Computed values

Task: estimate the PBEsol result for the band of the Mo-Cl stretch of Cl bonded to Mo (mixed with the skeletal bend at Mo bonded to Cl and three O; one mode per cell) at the reacting site after the step O-H* + MoO2Cl2 → O-MoO2Cl* + HCl on Si(100)-(2×1) with coadsorbed OH and H (one pair per dimer, all OH along one edge of the dimer row) (simulation cell of 1.2 nm²) (remark: not checked against measurements; the product may have lower forms; rough, from few k-points).
Answer: per-cell infrared absorption intensity summed over x and y in the surface plane 69 km/mol